Computed values

| compound | symmetry | functional | result |
|---|---|---|---|
| Al2ZnSe4 | I-4 | r2SCAN | mn* parallel to the (001) plane 0.20 m₀; effective mass of electrons along the crystallographic c axis 0.33 m₀ |
| Ag6CdF12 | R-3 | r2SCAN | Ag 4d contribution to N(EF) in states per eV per Ag atom 0.78; Cd 4d contribution to N(EF) in states per eV per Cd atom 0.023; F 2p contribution to N(EF) in states per eV per F atom 0.19 |